Computed values

According to GFN1-xTB (tight binding), AlB5N6 (space group Cm) (-3.6% biaxial strain in the (100) plane) has a volume of 6 Å^3/atom.
According to PBE+D3(BJ), HfSnS2Se2 (space group Pm) (at 3 GPa) has a volume of 22 Å^3/atom.
According to DFT (PBEsol), GeSi7 (space group Amm2) (+1% biaxial strain parallel to (100)) has a volume of 21 Å^3/atom.
At the DFT (PBE) level, NiCoAl (space group F-43m) shows a volume of 14 Å^3/atom.
According to SevenNet-l3i5+D3(BJ) (machine-learned potential), InGa3AlN5 (space group Cm) (+3% uniaxial strain along [100]) has a volume of 12 Å^3/atom.
At the r2SCAN meta-GGA level, TaNbO5 (space group Pm) (at p = 6 GPa) shows a volume of 13 Å^3/atom.
At the DFT (PBEsol) level, Hf5NbN6 (space group P2/m) shows a volume of 11 Å^3/atom.
At the GFN1-xTB (tight binding) level, SnSi3 (space group R3m) (-0.75% biaxial strain parallel to (0001)) shows a volume of 24 Å^3/atom.